Computed values

## Mn$_{3}$Sb(PO$_{4}$)$_{4}$ in Pm
r²SCAN+U results
mean Bader basin volume V$_{Bader}$ of Mn: 9.7 Å^3
mean Bader basin volume V$_{Bader}$ of Sb: 9.5 Å^3
mean Bader basin volume V$_{Bader}$ of P: 2.8 Å^3
mean Bader basin volume V$_{Bader}$ of O: 14.8 Å^3

## TiFeZn$_{4}$ in F$\bar{4}$3m
DFT-r2SCAN results
mean Bader basin volume V$_{Bader}$ of Ti: 11.9 Å^3
mean Bader basin volume V$_{Bader}$ of Fe: 15.4 Å^3
mean Bader basin volume V$_{Bader}$ of Zn: 14.1 Å^3

## KPuCl6 in C2/m
r²SCAN+rVV10 results
mean Bader basin volume V$_{Bader}$ of K: 23.2 Å^3
mean Bader basin volume V$_{Bader}$ of Pu: 16.6 Å^3
mean Bader basin volume V$_{Bader}$ of Cl: 32.4 Å^3

## SrCa$_{2}$VF$_{8}$ in P2/m
r²SCAN+U results
mean Bader basin volume V$_{Bader}$ of Sr: 15.8 Å^3
mean Bader basin volume V$_{Bader}$ of Ca: 11.5 Å^3
mean Bader basin volume V$_{Bader}$ of V: 10.9 Å^3
mean Bader basin volume V$_{Bader}$ of F: 14.3 Å^3

## Cr$_{2}$IrB$_{2}$ in Pnnm
DFT-r2SCAN results
mean Bader basin volume V$_{Bader}$ of Cr: 9.0 Å^3
mean Bader basin volume V$_{Bader}$ of Ir: 17.3 Å^3
mean Bader basin volume V$_{Bader}$ of B: 7.8 Å^3

## Sc$_{2}$TiCo$_{3}$ in Cmmm
DFT-r2SCAN results
mean Bader basin volume V$_{Bader}$ of Sc: 10.5 Å^3
mean Bader basin volume V$_{Bader}$ of Ti: 10.5 Å^3
mean Bader basin volume V$_{Bader}$ of Co: 18.9 Å^3

## Ca$_{2}$Ni$_{3}$Cu$_{4}$ in Fmmm
DFT-r2SCAN results
mean Bader basin volume V$_{Bader}$ of Ca: 12.4 Å^3
mean Bader basin volume V$_{Bader}$ of Ni: 14.2 Å^3
mean Bader basin volume V$_{Bader}$ of Cu: 16.1 Å^3

## La$_{2}$Pd$_{4}$AlSn$_{3}$ in P$\bar{4}$m2
DFT-r2SCAN results
mean Bader basin volume V$_{Bader}$ of La: 23.2 Å^3
mean Bader basin volume V$_{Bader}$ of Pd: 23.8 Å^3
mean Bader basin volume V$_{Bader}$ of Al: 11.9 Å^3
mean Bader basin volume V$_{Bader}$ of Sn: 22.2 Å^3

## TiSiTe$_{3}$ in R$\bar{3}$
r²SCAN+rVV10 results
mean Bader basin volume V$_{Bader}$ of Ti: 12.3 Å^3
mean Bader basin volume V$_{Bader}$ of Si: 16.1 Å^3
mean Bader basin volume V$_{Bader}$ of Te: 38.3 Å^3

## CsSc$_{2}$F$_{7}$ in Cmmm
DFT-r2SCAN results
mean Bader basin volume V$_{Bader}$ of Cs: 31.7 Å^3
mean Bader basin volume V$_{Bader}$ of Sc: 8.1 Å^3
mean Bader basin volume V$_{Bader}$ of F: 14.4 Å^3

## C$_{10}$H$_{12}$N$_{2}$O$_{3}$S in P$\bar{1}$
r²SCAN+rVV10 results
mean Bader basin volume V$_{Bader}$ of C: 9.5 Å^3
mean Bader basin volume V$_{Bader}$ of H: 6.1 Å^3
mean Bader basin volume V$_{Bader}$ of O: 15.2 Å^3
mean Bader basin volume V$_{Bader}$ of N: 10.2 Å^3
mean Bader basin volume V$_{Bader}$ of S: 30.4 Å^3

## CdIn$_{2}$GeN$_{4}$ in I$\bar{4}$2m
DFT-r2SCAN results
mean Bader basin volume V$_{Bader}$ of Cd: 17.0 Å^3
mean Bader basin volume V$_{Bader}$ of In: 15.0 Å^3
mean Bader basin volume V$_{Bader}$ of Ge: 9.0 Å^3
mean Bader basin volume V$_{Bader}$ of N: 14.6 Å^3

## Rh$_{5}$Zn$_{2}$SnB$_{2}$ in P4/mbm
DFT-r2SCAN results
mean Bader basin volume V$_{Bader}$ of Rh: 15.9 Å^3
mean Bader basin volume V$_{Bader}$ of Zn: 11.7 Å^3
mean Bader basin volume V$_{Bader}$ of Sn: 14.7 Å^3
mean Bader basin volume V$_{Bader}$ of B: 6.8 Å^3

## CaLaRh$_{2}$As$_{2}$ in Imm2
DFT-r2SCAN results
mean Bader basin volume V$_{Bader}$ of Ca: 13.8 Å^3
mean Bader basin volume V$_{Bader}$ of La: 21.3 Å^3
mean Bader basin volume V$_{Bader}$ of Rh: 23.3 Å^3
mean Bader basin volume V$_{Bader}$ of As: 23.6 Å^3

## Cs$_{3}$InO$_{3}$ in P2$_{1}$/c
r²SCAN+rVV10 results
mean Bader basin volume V$_{Bader}$ of Cs: 33.7 Å^3
mean Bader basin volume V$_{Bader}$ of In: 16.0 Å^3
mean Bader basin volume V$_{Bader}$ of O: 18.2 Å^3

## Ba3Au2Sn3 in Cmcm
DFT-r2SCAN results
mean Bader basin volume V$_{Bader}$ of Ba: 29.9 Å^3
mean Bader basin volume V$_{Bader}$ of Au: 33.2 Å^3
mean Bader basin volume V$_{Bader}$ of Sn: 37.8 Å^3